Simulation summary

* tetragonal sodium bifluoride [#140], neutral H_{i}, 32-atom cell: r2SCAN displacement d_max of the most displaced host atom 0.348 Å